Computed values

Calculations on Ba1 Sm2 Te4 (Pnma) with r2SCAN+rVV10 yield a ρ_calc of 6.16 g cm⁻³ and an E_hull (compound itself excluded from the hull) of -19 meV atom⁻¹.
Calculations on O5 Sc2 Ti1 (C2/m) with r2SCAN+rVV10 yield a ρ_calc of 3.62 g cm⁻³ and an atomisation energy per atom of 7.13 eV/atom.
With r2SCAN+rVV10, we obtain for Cu2 In2 Mg1 S5 (C222_1) a ρ_calc of 4.23 g cm⁻³, an E_hull (compound itself excluded from the hull) of 19 meV atom⁻¹ and an atomisation energy per atom of 3.90 eV/atom.
Calculations on ScSI (Pmmn) with optB86b-vdW yield a ρ_calc of 3.88 g cm⁻³ and an E_hull (compound itself excluded from the hull) of -8 meV atom⁻¹.
With DFT-r2SCAN, we obtain for Al2 Co3 Sc1 (P-3m1) a ρ_calc of 6.07 g cm⁻³, an E_hull (compound itself excluded from the hull) of 21 meV atom⁻¹, an atomisation energy per atom of 4.67 eV/atom and an electronic DOS g(EF) of 0.35 per eV per atom.
Calculations on Ba2 Co1 F6 (Cmce) with DFT-r2SCAN yield a ρ_calc of 5.48 g cm⁻³, an E_hull (compound itself excluded from the hull) of 1 meV atom⁻¹ and an atomisation energy per atom of 5.11 eV/atom.
With DFT-r2SCAN, we obtain for Mn2 O6 Pm1 (P-31m) a ρ_calc of 5.54 g cm⁻³, an E_hull (compound itself excluded from the hull) of 19 meV atom⁻¹ and an electronic DOS g(EF) of 0.55 per eV per atom.
With r2SCAN+rVV10, we obtain for NaTmS2 (R-3m) a ρ_calc of 4.94 g cm⁻³ and an E_hull (compound itself excluded from the hull) of -179 meV atom⁻¹.
Calculations on N8 Ti7 Zr1 (Fm-3m) with DFT-r2SCAN yield a ρ_calc of 5.68 g cm⁻³, an E_hull (compound itself excluded from the hull) of 33 meV atom⁻¹, an atomisation energy per atom of 6.71 eV/atom and an electronic DOS g(EF) of 0.43 per eV per atom.
When Ba1 Cr2 O4 (orthorhombic) is measured, the density is 4.9 g/cm³. Calculations on Ba1 Cr2 O4 (Pmmn) with r2SCAN+U yield a ρ_calc of 5.37 g cm⁻³ and an E_hull (compound itself excluded from the hull) of -64 meV atom⁻¹.
Calculations on Cd8 Cu4 Na1 (I4/mmm) with r2SCAN+rVV10 yield a ρ_calc of 8.35 g cm⁻³, an E_hull (compound itself excluded from the hull) of 28 meV atom⁻¹, an atomisation energy per atom of 2.20 eV/atom and an electronic DOS g(EF) of 0.26 per eV per atom.
With DFT-r2SCAN, we obtain for S1 Ti2 Zr1 (Cmcm) a ρ_calc of 5.55 g cm⁻³, an E_hull (compound itself excluded from the hull) of -41 meV atom⁻¹, an atomisation energy per atom of 5.46 eV/atom and an electronic DOS g(EF) of 0.63 per eV per atom.